Sc₄NiZn₃ in P4/mmm was studied in r²SCAN, where its incompressibility equals 90 GPa.